At the HSE level, Li₃RhO₃ (P1) shows a computed bandgap energy of 3.5 eV.
At the r2SCANh level, LuHfTaO₆ (Cm) shows a computed bandgap energy of 4.8 eV.
At the GW (G₀W₀@r2SCAN) level, Ac₃BiSe₃ (R3c) (start: r²SCAN) shows a computed bandgap energy of 1.4 eV.
According to r²SCAN, RbGdTe₄ (P4/nbm) has a computed bandgap energy of 0.5 eV.
According to r²SCAN, CsRuO₃ (Pbcm) has a computed bandgap energy of 0.2 eV.
At the DD-RSH-CAM with spin-orbit coupling level, CuHgPS₄ (I4̄) shows a computed bandgap energy of 2.9 eV.
At the r2SCANh level, Cu₂Pd₃F₁₀ (P2₁/c) shows a computed bandgap energy of 2.6 eV.
At the r²SCAN level, TlPO₄ (I4̄) shows a computed bandgap energy of 2.4 eV.